DFT results

Task: estimate the r2SCAN molecular dynamics result for the recoil ejection of W from the surface of (110)-oriented tungsten with 4.7 × 10¹⁴ chlorine atoms/cm² added to its bare surface (outward normal kick of 13.31 eV, W site with 10 W-W and 2 W-Cl bonds to the surface, 1.83 Å down from the uppermost atom, 0.85 nm² surface cell at 0 K, one trajectory).
Answer: upward displacement of the W atom at 158.46 fs 3.53 Å, upward displacement of the W atom at 203.11 fs 4.04 Å, upward displacement of the W atom at 252.23 fs 4.50 Å, upward displacement of the W atom at 314.75 fs 5.02 Å and upward displacement of the W atom at 377.26 fs 5.51 Å